hybrid DFT (HSE06) predicts that the (11-20) surface of kotulskite (PdTe) (P63/mmc) (12.5 Å film) has an electronic DOS in a window of about ±0.2 eV centered on the Fermi energy of 0.347 states/eV per atom.

r²SCAN+SOC predicts that V6Mo (C2/m) has an electronic DOS in a window of about ±0.2 eV centered on the Fermi energy of 1.419 states/eV per atom.

hybrid DFT (HSE06) predicts that the (110) surface of Sn3AsTe2 (I4/mmm) (12.1 Å film) (remark: doubtful) has an electronic DOS in a window of about ±0.2 eV centered on the Fermi energy of 0.363 states/eV per atom.

vdW-DF2 predicts that the (11-20) surface of C40 TiSi2 (P6222) (3.9 Å film) has an electronic DOS in a window of about ±0.2 eV centered on the Fermi energy of 0.800 states/eV per atom.